Simulation summary

With HSE06, we obtain for the (10-10) surface of SiSn (P-3m1) (14.7 Å film, hydrogen-capped) an E_vac − E_CBM of 3.52 eV.
With PBEsol, we obtain for the (11-20) rhombohedral La2ZnPtO6 surface (R-3, No. 148) (8.5-Å-thick slab) an E_vac − E_CBM of 4.85 eV.
With r2SCAN+SOC, we obtain for an atomically thin sheet of monoclinic ordered ZrS1.25Se0.25Te0.5 (Pm, No. 6) (thickness 1 layer) an E_vac − E_CBM of 5.08 eV.
Calculations on the (010) monoclinic LuO2 surface (C2/m, No. 12) (3.6-Å-thick slab) with HSE06 yield an E_vac − E_CBM of 1.82 eV.